First-principles data

Task: estimate the DFT-r2SCAN result for the (1 1 2) surface of Fe₂MnGa (I4/mmm) (Fe₂MnGa termination above Fe₂MnGa).
Answer: outer atoms move out from slab middle (Ga) 0.16 Å, outer atoms move out from slab middle (Mn) 0.16 Å and outer atoms move out from slab middle (Fe) -0.10 Å

Q: What does DFT-r2SCAN give for the (001) surface of CaPdSn2 (Cmcm) (ending in Sn over CaPd)?
A: The outer atoms move out from slab middle (Sn) is -0.15 Å.

Q: What does DFT-r2SCAN give for the (111) surface of HfZr3O (Pm-3m) (ending in half a plane of O over HfZr3)?
A: The outer atoms move out from slab middle (O) is -0.41 Å.

Task: estimate the r2SCAN+rVV10 result for the (1 1̄ 0) surface of C₁₁H₁₀Cl₂CuIN₂S₂ (P1̄) (H termination above HI).
Answer: outer atoms move out from slab middle (H) 0.01 Å